r²SCAN predicts that CaZn2(O2)(PO4)2 [C2/c] has a formation energy per atom of -2.12 eV/atom.

r²SCAN+rVV10 predicts that monoclinic K3Ce2AcSe6 [C2/m] has an electric field gradient Vzz at Ac of 12.2 ×10²¹ V/m² and a quadrupole asymmetry parameter for actinium of 0.03.